SiO2(101) (α-cristobalite, 4.9 single silanols/nm²), reaction O-SiH2(NEt2)* + H2O2 → O-SiH2(OOH)* + HNEt2 (co-reactant's ligand exchange; following O-H* + SiH2(NEt2)2 → O-SiH2(NEt2)* + HNEt2; the grafted Si is bonded to one O of the surface), 1.63 nm² cell / transition-state theory on HSE06-D3(BJ)//r²SCAN+rVV10 with a ωB97M-V cluster correction (remark: r2SCAN+rVV10 missed its lab check on barriers; other bonds change too) / log10 of the pseudo-first-order rate constant (s⁻¹) for reaction of a free site with the gas at 1 Torr and 100 °C: 3.2 / log10 of the pseudo-first-order rate constant (s⁻¹) for reaction of a free site with the gas at 1 Torr and 200 °C: 2.8 / log10 of the pseudo-first-order rate constant (s⁻¹) for reaction of a free site with the gas at 1 Torr and 300 °C: 2.6 / log10 of the pseudo-first-order rate constant (s⁻¹) for reaction of a free site with the gas at 1 Torr and 400 °C: 2.5 / log_10 k(100 °C) for barrier crossing by the adsorbed reactant (k in s⁻¹): 6.9 / log_10 k(200 °C) for barrier crossing by the adsorbed reactant (k in s⁻¹): 8.1
non-crystalline LaAlO3, one He atom / r²SCAN+rVV10 (remark: not checked against measurements; a learned potential made the glass; in some cells a lower site may be missing) / binding energy at the deepest site in the host (free gas as zero, negative if bound, median across 5 cells): 0.17 eV / solution energy E_sol including ZPE at the lowest-energy site (vs. the free gas, negative = bound, median of 5 cells): 0.22 eV
hydroxylated α-Al2O3(0001), with 15.3 bridging OH per nm², C atom (in C3NiO3; bonded to O and Ni; one of 3 alike) of the adsorbed product of the step Ni(CO)4 → Ni(CO)3* + CO, coverage 0.73 per nm² / r²SCAN on r²SCAN+rVV10 geometries (remark: the product may have lower forms) / C Bader charge (ground state): 0.96 e / range of initial-state C 1s core-level shifts among like atoms (max − min): 0.09 eV
TaC(100)-supported Zn_3 cluster (bare support), lowest form found, unreacted with the surface / r²SCAN+rVV10 (remark: this method missed its lab check) / energy gain per atom on clustering of isolated adatoms (positive if clustering is favourable): 0.49 eV / binding energy of one atom to the rest of the adsorbed cluster, relative to an isolated adatom (positive if bound): 0.81 eV / per-atom energy with the bulk metal as zero: 0.50 eV / Eb/n relative to isolated gas-phase atoms (positive = bound): 1.19 eV
[Cu(NH3)4(H2O)]³⁺ dissolved in water, square pyramidal, singlet / ωB97M-V/SMD//B3LYP-D4 with 12 explicit outer waters / sum of IAO charges on the outer-shell water molecules: 0.57 e
BN (space group F-43m), Mn on B's site, net spin 1 μB at charge +1 and 2 μB at charge 0, in a metastable form at charge 0 / HSE06 hybrid DFT (remark: a lower electronic state was found; such energies were too low in their lab check) / vertical optical emission energy, conduction band to defect, charge +1 before capture: 2.85 eV / vertical optical ionization energy, electron to the conduction band, initial charge state 0: 4.16 eV / vertical emission energy for radiative hole capture at charge state 0: 1.63 eV / Franck-Condon photoionization energy for hole release from charge +1: 2.93 eV
OH on the unpassivated, W-terminated (0001) surface of WC, coverage 1.14 per nm², intact / r²SCAN+rVV10 (remark: at best metastable, as a reacted form is lower in r2SCAN+rVV10) / net Bader charge of the adsorbate: -0.65 e / ΔWF on adsorption: -0.72 eV / adsorbate magnetic moment, Hirshfeld spin analysis, magnitude: 0.00 μ_B
adsorbed NO layer on ZrAl3(110) (D0₂₃ structure, Al-terminated), 1.47 nm² cell / r²SCAN+rVV10//rev-vdW-DF2 (remark: not checked against measurements; the surface itself rearranges; at best metastable in rev-vdW-DF2; lies above a mixture of thinner and denser layers in rev-vdW-DF2) / average adsorption energy per adsorbate at a coverage of 6.8 nm⁻² (negative if bound): -2.59 eV
gas-phase dissociative ionization e⁻ + Co(EtCp)F → CoF + EtCp⁺ + 2 e⁻ / ωB97M-V//ωB97X-D3(BJ) (remark: not checked against measurements; a ground state's spin is unsure; spin-contaminated) / 0 K thermochemical threshold energy: 11.41 eV
Al4Sb3As (space group P-43m), Nb on Al's site, an ordered alloy / DD-RSH-CAM (remark: spin-orbit coupling matters here, and is left out; less sure for a partly filled d or f shell; a charge may not be stable) / acceptor ionization energy (−/0): 1.40 eV / (−/0) acceptor level below the conduction band: 0.07 eV
GaAlAs2 (P-4m2) at a substitutional C doping level of 1.4×10²¹/cm³ (12.5% of Al positions), ordered alloy, periodic array of neutral dopants, at the undoped r2SCAN lattice, no spin-orbit coupling / LAK on r²SCAN geometries (remark: not checked against measurements) / calculated mean in-gap impurity-band position ⟨EIB⟩ − E_VBM (majority spin): 1.26 eV / calculated minimum energy E_min of the impurity-derived majority-spin gap states (vs. VBM): 0.82 eV / calculated upper limit of the majority-spin band of impurity gap states above the valence-band maximum (VBM): 1.40 eV / filling fraction of the dopant-induced majority-spin band in the gap: 89 % / dopant (C) contribution to the spin-majority defect band in the gap: 21 % / degree of localisation of the majority-spin in-gap impurity band on the atoms neighbouring C: 40 %
bare Al(111), ordered monolayer of the phosphonic acid C10H6F17O3P (R-PO(OH)2 → RPO3* + H2, R = 1H,1H,2H,2H-perfluorodecyl), 3.63 molecules per nm², 1 per cell / BEEF-vdW on rev-vdW-DF2 geometries (remark: not checked against measurements; a thicker slab binds a little more weakly) / per-molecule reaction energy ΔEr (from the uncoated surface and gaseous reactant, ΔEr < 0 favorable): -3.85 eV
gaseous Mo(CO)(NH3), name: ammine(carbonyl)molybdenum / G0W0@ωB97X-D3(BJ)//ωB97X-D3(BJ) (remark: not checked against measurements) / EB of occupied level 13 (numbered from the HOMO, degenerate levels grouped): 29.5 eV / EB of occupied level 14 (numbered from the HOMO, degenerate levels grouped): 32.1 eV
4H-SiC, substitutional Ni on the Si site (Ni_Si), 4H polytype, hexagonal (h) Si site, charge -2, 2 unpaired electrons, no free-carrier scattering, 1e20 defects/cm³, averaged over directions / r²SCAN + T-matrix and Boltzmann transport (remark: this method missed its lab check on dopants that give free carriers; the defect's scattering is probably a little low; leaves out scattering by the defect's spin or reorientation) / LTC at 300 K with the defect modelled solely by changes in interatomic force constants: 209 W/(m·K)
β-Si3N4(0001) slab capped with 6.0 NH2/nm² and 6.0 NH/nm², etch step (*N)2(*NH)Si(CH3) + HF(g) + H2O(g) → (*N)2SiF(CH3)···*NH2 + H2O(g) (HF adding across the Si-N back bond (to *NH), with H2O as the proton's relay), 1.50 nm² cell / r²SCAN+rVV10 (remark: not checked against measurements; a proton is already shared or passed in the adsorbed state) / co-adsorption energy of the two reactant molecules (negative if bound): -1.45 eV
atomic N overlayer on Mo(111), 9.7 N atoms/nm² / BEEF-vdW on rescaled rev-vdW-DF2 geometries (remark: the same calculation in rev-vdW-DF2 missed its lab check on pure metals; the layer reconstructs the surface, and other reconstructions may be lower) / mean E_ads per N from NH3(g) with release of 3/2 H2(g), negative for exothermic adsorption: -0.38 eV
CuAu-type GaInAs2, substitutional Pd on the Ga site (Pd_Ga), an ordered alloy, in its lowest form at each charge / HSE06 hybrid DFT (remark: the spin is unsure; not checked against measurements) / formation energy change ΔE_form at the VBM for defect charge +1 and a -1.5% hydrostatic change in cell volume: -15 meV / formation energy change ΔE_form at the VBM for defect charge +1 and a +1.5% hydrostatic change in cell volume: 13 meV / change in defect formation energy at +1% strain under uniaxial stress along [100] of the tetragonal cell for charge state +1, most favorable orientation, Fermi level at the VBM: -70 meV
fluorinated monoclinic HfO2(001), with 7.6 bridging F per nm², surface O atom (bonded to 2 Hf, and to Si of the adsorbate; level with the adsorbate-free surface's top heavy atom) beside reacted SiCl4 (split into Cl3Si (on Hf and O) and Cl (on Hf)), coverage 0.95 per nm² / PBEsol ΔSCF on r²SCAN+rVV10 geometries (remark: its lab check passed, but had no case like this; one of several forms of this termination; the surface is metastable, as it has a lower form; other products may be lower) / binding energy Eb of the oxygen 1s level with respect to the vacuum level of the surface without adsorbates (calibrated to one measured line): 537.64 eV / oxygen 1s core-electron binding energy shift (ΔCEBE) from the same level in the substrate: 1.12 eV
Si(100)-2×1 fully covered by Br-Si-Si-Br dimers, one impact of a neutral 25 eV Ne atom, incident along the normal, aimed at a point 0.1 Å from the highest Si atom, on a line that passes 0.77 Å from Br 2.1 Å above the top and 0.10 Å from Si at the top, slab at 0 K, depths below the host's highest atom, negative above it / r²SCAN molecular dynamics (remark: one trajectory, not a mean) / projectile kinetic energy at 27.1 fs: 13.94 eV / projectile kinetic energy at 33.1 fs: 7.99 eV / projectile kinetic energy at 42.5 fs: 7.04 eV / projectile kinetic energy at 49.8 fs: 9.10 eV / projectile kinetic energy at 63.7 fs: 9.25 eV / projectile kinetic energy at 70.6 fs: 9.25 eV
diamond-cubic Ge, Ba at a substitutional site (Ba_Ge) / r²SCAN with HSE06 band edges (remark: an unsure finite-size correction; not converged with the cell's size; a charge may not be stable; unreliable, as a larger cell changes the relaxation energy greatly; this method missed its lab check on levels) / structural relaxation energy after a defect of charge 0 captures an electron: 0.13 eV
PdSi (space group #62), substrate-free layer, 0.69 nm thick, parallel to the (010) plane, 4 atomic layers, 300 K, current along [100] / PBEsol + non-self-consistent spin-orbit coupling on rescaled r²SCAN geometries (remark: not checked against measurements) / ballistic conductance per unit width for a Fermi level shift of -0.2 eV: 4.45 G₀/nm / ballistic conductance per unit width for a Fermi level shift of -0.1 eV: 5.07 G₀/nm / ballistic conductance per unit width for a Fermi level shift of +0.1 eV: 4.89 G₀/nm / ballistic conductance per unit width for a Fermi level shift of +0.2 eV: 4.69 G₀/nm
Ir (space group #225), Mo solute substituting for Ir at the 60° dislocation with Burgers vector 1/2⟨110⟩, Burgers vector 1/2⟨110⟩, line along ⟨110⟩, glide plane (111), one defect per 8.1 Å of line / DFT (PBEsol) / core-centre distance of the minimum-energy site: 2.1 Å
reaction Rh(CH2CHCH2)(CO)2* → Rh(CO)2* + CH2CHCH2* on Si-terminated MnP-type RhSi(011) (axes b < a < c) precovered with 7.6 I per nm², 1.58 nm² cell / optB88-vdW//rev-vdW-DF2 (remark: the same calculation in rev-vdW-DF2 missed its lab check on clean surfaces' barriers; an adsorbed state may be short-lived; the surface itself rearranges; the layer rearranges into a higher form than its reference, and a lower one may exist; only an estimate, as no saddle converged) / Ea from the adsorbed reactant: 2.61 eV
cyclo[CH(SiI2)CHCHCHCH]* → (Cp)* + SiI2* on the Sc/Si-terminated ScSi(010) surface (axes c < a < b) / rev-vdW-DF2 (remark: this method missed its lab check; a reactant or product has no intact minimum; further bonds break past the saddle) / Ea from the adsorbed reactant: 0.52 eV
H interstitial in amorphous In-Mg-O (In:Mg = 5:1), 145-atom sample no. 3 / r2SCAN meta-GGA (remark: a learned potential made the glass; not checked against measurements) / E_mean over all O sites − E_min (lowest found), charge state +1: 0.85 eV / standard deviation of the O-site energies, all sites, +1 charge state: 0.40 eV
amorphous In-Zn oxide (In:Zn = 5:1), O atom (bonded to 3 In and 1 Zn; to 4 In and 1 Zn without the defect; 3.62 Å from the defect) at an O vacancy holding one H (charge -1; as H on metal; the missing O was bonded to 4 In; nearest metals In at 1.9 Å, In at 2.0 Å, In at 2.3 Å, In at 2.9 Å and Zn at 3.7 Å) / LAK on r²SCAN geometries (remark: such values missed their lab check; a learned potential made the glass; it may ionize in a larger cell; metals trap two of the electrons, and in HSE06 such forms are almost never as stable as charge +1) / ¹⁷O C_Q: -1.28 MHz
Ta (space group #229), Br interstitial defect (Br_i), under 1 bar each of HBr and H2, if no compound forms / r²SCAN+rVV10 on rescaled r²SCAN geometries (remark: not checked against measurements) / log₁₀ solubility of Br (Br/host atomic ratio) at 100 °C: -61.2 / log₁₀ solubility of Br (Br/host atomic ratio) at 400 °C: -36.2 / log₁₀ solubility of Br (Br/host atomic ratio) at 800 °C: -24.6
bare AlN(10-10), surface Al atom (bonded to 3 N, and to O of the adsorbate; level with the adsorbate-free surface's top heavy atom; Al-N 1.87 to 1.90 Å, Al-adsorbate O 1.88 Å; one of 3 alike) beside intact adsorbed Mo(CO)6, coverage 1.08 per nm² / PBEsol ΔSCF on r²SCAN+rVV10 geometries (remark: its lab check passed, but had no case like this; a bond of the surface opens) / aluminum 2p3/2 core-electron binding energy shift (ΔCEBE) from the same level in the substrate: 1.26 eV
homogeneous gas reaction in which ReF6 and SiH2Cl2 swap ligands to yield ReHF5 and SiHCl2F / ωB97X-D3(BJ) / new Re–H bond length in the first product: 1.64 Å / BO_Mayer(Re–H) of the new bond in product 1: 0.95 / charge on Re in the first product from Hirshfeld population analysis: 0.83 e / Si-F bond length in the second product (bond formed by the reaction): 1.59 Å / Mayer's bond order for the new silicon-fluorine bond in the second-listed product: 1.15 / charge on the silicon centre in the second product by Hirshfeld partitioning: 0.43 e
Pd adatom on single-layer 1T-SnS2 / r²SCAN+rVV10 (remark: this method missed its lab check on barriers) / Ea for hopping along the fast-diffusion direction: 0.946 eV
wurtzite GaN (space group P63mc), Ca on Ga's site next to Ca on Ga's site, charge -1, spin 1/2, about Cs symmetry, nucleus: Ga with 4 N at 1.91 to 1.94 Å, 1.91 Å from the atom with the most spin, mean of 2 alike / r²SCAN on HSE06 geometries / ⁶⁹Ga quadrupole coupling constant: 11.3 MHz / integrated spin magnetization in the atom's Voronoi volume: -0.007 electrons
an O vacancy near the interface of nitrided SiO2 on Si0.75Ge0.25(110) strained to Si, 3.4 Å into the amorphous SiO2 from interface 1, at a site bonded to 2 Si / HSE06 hybrid DFT (remark: one site in one model; one charge is only metastable; this method missed its lab check) / mass-weighted distortion ΔQ (+2/+1): 3.7 amu^½ Å